* pristine am-HfO2 surface, surface Hf atom (bonded to 5 O, and to Cl of the adsorbate; 1.9 Å below the adsorbate-free surface's top heavy atom) beside reacted HfCl4 (split into Cl3Hf (on Hf and O) and Cl (on Hf)), at a coverage of 0.84/nm²: PBEsol ΔSCF on r2SCAN+rVV10 geometries (remark: its lab check passed, but had no case like this; one small patch, and a learned potential made the glass; its calibration, in a metal, may not carry over; other products may be lower; less sure for a transition metal in a compound) core-level Hf 4f7/2 binding energy (from the vacuum level of the adsorbate-free surface, calibrated to one measured line) 21.27 eV